crystal; symmetry; system; method; remark; result
beta-Si₃N₄; -; Rh_Si, charge-state-specific ground-state geometry; r2SCAN; not checked against measurements; "lowest principal value of the elastic dipole (positive if it expands the crystal) (charge +1, Fermi level at the valence band top) 4.7 eV; middle principal value of the elastic dipole (positive if it expands the crystal) (charge +1, Fermi level at the valence band top) 11.7 eV; highest principal value of the elastic dipole (positive if it expands the crystal) (charge +1, Fermi level at the valence band top) 11.8 eV"
4H-SiC; P63mc; interstitial C next to interstitial H, in its lowest form at each charge; r2SCAN; not checked against measurements; "lowest principal value of the elastic dipole (positive if it expands the crystal) (charge -1, Fermi level at the valence band top) 10.4 eV; middle principal value of the elastic dipole (positive if it expands the crystal) (charge -1, Fermi level at the valence band top) 19.2 eV; highest principal value of the elastic dipole (positive if it expands the crystal) (charge -1, Fermi level at the valence band top) 29.4 eV"
alpha-Al₂O₃; -; Ptᵢ, charge-state-specific ground-state geometry; r2SCAN; "the supercell may bias an open shell's anisotropy; not checked against measurements"; "lowest principal value of the elastic dipole (positive if it expands the crystal) (charge +1, Fermi level at the valence band top) 24.8 eV; middle principal value of the elastic dipole (positive if it expands the crystal) (charge +1, Fermi level at the valence band top) 32.0 eV; highest principal value of the elastic dipole (positive if it expands the crystal) (charge +1, Fermi level at the valence band top) 47.0 eV"
indium gallium zinc oxide (InGaZnO₄); P2/m, No. 10; V_O, no cation disorder, lowest-energy defect geometry at each charge; r2SCAN; not checked against measurements; "lowest principal value of the elastic dipole (positive if it expands the crystal) (charge +2, Fermi level at the valence band top) 1.2 eV; middle principal value of the elastic dipole (positive if it expands the crystal) (charge +2, Fermi level at the valence band top) 6.5 eV; highest principal value of the elastic dipole (positive if it expands the crystal) (charge +2, Fermi level at the valence band top) 13.7 eV"
diamond cubic Si; Fd3̄m, No. 227; Asᵢ, charge-state-specific ground-state geometry; DD-r2SCAN; -; "lowest principal value of the elastic dipole (positive if it expands the crystal) (charge 0) 3.8 eV; middle principal value of the elastic dipole (positive if it expands the crystal) (charge 0) 8.1 eV; highest principal value of the elastic dipole (positive if it expands the crystal) (charge 0) 24.7 eV"
beta-Ga2O3; C2/m; Sn on Ga's site next to a vacancy of Ga, in the lowest form on its migration path; HSE06; "depends on the cell's size; not checked against measurements"; "lowest principal value of the elastic dipole (positive if it expands the crystal) (charge -2, Fermi level at the valence band top) -1.1 eV; middle principal value of the elastic dipole (positive if it expands the crystal) (charge -2, Fermi level at the valence band top) 9.3 eV; highest principal value of the elastic dipole (positive if it expands the crystal) (charge -2, Fermi level at the valence band top) 17.4 eV"
wurtzite ZnO; -; V_O-N_O complex, charge-state-specific ground-state geometry; HSE06; not checked against measurements; "lowest principal value of the elastic dipole (positive if it expands the crystal) (charge +2, Fermi level at the valence band top) 12.4 eV; middle principal value of the elastic dipole (positive if it expands the crystal) (charge +2, Fermi level at the valence band top) 12.4 eV; highest principal value of the elastic dipole (positive if it expands the crystal) (charge +2, Fermi level at the valence band top) 16.7 eV"
hexagonal La2O3; P-3m1; interstitial Na, in the lowest form on its migration path; PBEsol; not checked against measurements; "lowest principal value of the elastic dipole (positive if it expands the crystal) (charge +1, Fermi level at the valence band top) 4.4 eV; middle principal value of the elastic dipole (positive if it expands the crystal) (charge +1, Fermi level at the valence band top) 5.1 eV; highest principal value of the elastic dipole (positive if it expands the crystal) (charge +1, Fermi level at the valence band top) 5.1 eV"